First-principles data

According to r²SCAN, interstitial H in amorphous Ga-Zn oxide (Ga:Zn = 1:1) (charge -1, as a hydroxyl whose O is bonded to Ga at 1.87 Å, Zn at 2.10 Å, with the next O 2.33 Å from H) (remark: a learned potential made the glass; this method's wavenumbers just missed their lab check) has a harmonic O-H stretch wavenumber of 3814 cm-1, a O-H bond length of 0.961 Å and a Bader charge of H of 0.58 e.

According to rev-vdW-DF2, CHC(CH)NCH on Si-terminated CoSi2(111) has a net Bader charge on the adsorbate of -2.09 e, a work function change on adsorption (one adsorbate per 1.12 nm²) of -0.40 eV and a highest harmonic wavenumber of the adsorbate of 3079 cm-1.

At the rev-vdW-DF2 on r²SCAN+rVV10 geometries level, Cr single atom on a free-standing 1H-MoS2 monolayer with a single O-for-S substitution in the top S layer (remark: not checked against measurements; the path crosses beside the opening; assumes that the spin changes freely) shows a barrier to pass through the sheet from where it lands (from above) of 2.35 eV, a barrier to pass through the sheet from where it lands (from below) of 2.21 eV and a barrier to pass through the sheet from its deepest site of 2.46 eV.

According to r²SCAN+rVV10, an epitaxial Pt monolayer with the in-plane lattice constant of its Ru(0001) substrate (remark: the added element's arrangement is assumed) has a work function of 5.6 eV.

At the r²SCAN level, the exchange of a solute Mn atom with a neighboring Au vacancy in cubic Au (gold) (space group Fm-3m) (hop length 2.92 Å, hop vector (0, 0.5, 0.5) in units of the lattice vectors a, b, c) (remark: not checked against measurements) shows an energy barrier of 0.55 eV.

According to r²SCAN+rVV10, the etch step (*Ge)SiH3 → *GeH + SiH2(g) (SiH2 leaving; once the site has reacted with 2 H2) on Si0.5Ge0.5(100)-(2×1), with one H on each dimer atom (at the Si that starts bonded to H at 1.48, H at 1.48, H at 1.49 and Ge at 2.39 Å, whose 1.48 Å bond breaks, whose 2.39 Å bond breaks, 1.22 nm² cell) (remark: its k-points omit Γ, so the gap may be too wide; one random arrangement of the alloy) has a highest occupied level of the slab (before the step, relative to vacuum) of -5.10 eV and a lowest unoccupied level of the slab (before the step, relative to vacuum) of -3.33 eV.

According to PBEsol, wz-GaN:Zn,Zr with 8.33% Zn and 8.33% Zr as percentages of all cation sites ((0001) film, equibiaxial strain 0%, one SQS realization, cell contents Ga40Zn4Zr4N48) (remark: not checked against measurements) has a lattice constant a of 3.227 Å and a lattice constant c of 5.202 Å.

At the PBEsol level, La-doped wurtzite Ga0.75Sc0.25N with La on 8.33% of cation sites (unstressed, one Ga32Sc12La4N48 SQS, uniform polarity inversion across the flat-layer hexagonal state) (remark: the same calculation in r2SCAN+rVV10 missed its lab check; real films switch at far lower fields) shows an intrinsic coercive field from the path's steepest slope (forward) of 21.9 MV/cm and an intrinsic coercive field from the path's steepest slope (backward) of 22.2 MV/cm.